Calculated properties

Task: estimate the PBE result for cubic Ca2PdPt (space group Fm-3m).
Answer: magnetic moment 0.00 Bohr magnetons per atom

Q: What does r2SCAN+rVV10 give for trigonal CsInZr2O6 (space group P-31m)?
A: The theoretical band gap E_g is 4.41 eV.

Task: estimate the PBE result for Al3Sc with 6% Hf substituted for Sc.
Answer: APB energy on the glide plane 482 mJ/m², anti-phase boundary (APB) energy on the cross-slip plane 274 mJ/m², solute-induced Δa/a₀ -0.185 % and site-exchange energy 3.28 eV

Q: What does r2SCAN give for cubic Sc2Ti2O7 (space group Fd-3m)?
A: The cell volume per atom is 10.7 Å³/atom.

Task: estimate the r2SCAN result for the (112) surface of BaPt2As2 (space group P4/nmm).
Answer: γ_surf 0.60 J/m^2

Task: estimate the r2SCAN+rVV10 result for rhombohedral KBiSe2 (space group R-3m).
Answer: density 5.62 g/cm3, decomposition energy ΔE_d (compound minus competing phases) -66 meV per atom and cohesive energy of the solid 3.15 eV atom⁻¹

Q: What does our DFT code (PBEsol) give for Ge: the Ge(001) surface with 3 O and 1 P added, structure 87425c?
A: The E_rel (start = 0) is -4.54 eV.

Q: What does HSE06 give for rhombohedral Cs2LiScBr6 (space group R-3m)?
A: The theoretical smallest direct band-gap energy E_g,dir is 4.43 eV.

Q: What does r2SCAN give for rhombohedral NaLiMoO4 (space group R-3)?
A: The cell volume per atom is 15.5 Å³/atom.

Q: What does r2SCAN give for NiRh2Sb3Te3 (space group Pmn21)?
A: The E_f is -0.43 eV atom⁻¹.

Q: What does VASP (PBEsol) give for a crystal of MoSe2 grown at anion share 0.65 and a temperature of 900 °C, with niobium doping of 10^20.7 per cm³ (remark: in holes, at the solubility limit)?
A: The log10 doping limit (cm⁻³) is 21.04.

Q: What does r2SCAN give for orthorhombic InSnF3 (space group P212121)?
A: The density is 4.79 g/cm3, the decomposition energy ΔE_d (compound minus competing phases) is 76 meV per atom and the cohesive energy of the solid is 3.80 eV atom⁻¹.

Q: What does r2SCAN give for tetragonal PaIrSi3 (space group I4mm)?
A: The E_f is -0.71 eV atom⁻¹.

Task: estimate the r2SCAN result for LaDyRu2Si2 (space group P4/nmm).
Answer: E_f -0.87 eV atom⁻¹

Q: What does HSE06, with the vacuum from r2SCAN+rVV10 give for the cubic aluminum phosphide(1 1 0) surface?
A: The HSE06 ionisation potential (IP) is 6.20 eV and the depth of the HSE06 conduction band minimum below the vacuum level is 3.92 eV.

Q: What does r2SCAN+rVV10 give for rhombohedral MgGaCl3 (space group R-3)?
A: The density is 2.61 g/cm3, the decomposition energy ΔE_d (compound minus competing phases) is 106 meV per atom and the cohesive energy of the solid is 3.37 eV atom⁻¹.